DFT results

DFT (r2SCAN) run on monoclinic Pb2SnTe4Zn (P2/m, #10) (remark: without LO-TO splitting) finished: highest zone-center phonon = 120 cm⁻¹